DFT results

Hf6In2N (No. 164) / r²SCAN / elastic stiffness constant C11 202 GPa / elastic stiffness constant C12 101 GPa / elastic stiffness constant C13 75.1 GPa / elastic stiffness constant C33 246 GPa / elastic stiffness constant C44 62.0 GPa / elastic stiffness constant C14 -12.6 GPa
Ta2IrTe6 (No. 12) / r²SCAN+rVV10 / elastic stiffness constant C11 47.2 GPa / elastic stiffness constant C12 26.9 GPa / elastic stiffness constant C13 44.3 GPa / elastic stiffness constant C22 103 GPa / elastic stiffness constant C23 39.5 GPa / elastic stiffness constant C33 88.7 GPa
BaMg2Cu (No. 63) / r²SCAN / elastic stiffness constant C44 16.5 GPa / elastic stiffness constant C55 29.5 GPa / elastic stiffness constant C66 19.0 GPa
Er2Si2O7 (No. 14) / r²SCAN / elastic stiffness constant C44 68.2 GPa / elastic stiffness constant C55 100 GPa / elastic stiffness constant C66 91.7 GPa / elastic stiffness constant C15 -6.9 GPa / elastic stiffness constant C25 -17.5 GPa / elastic stiffness constant C35 36.9 GPa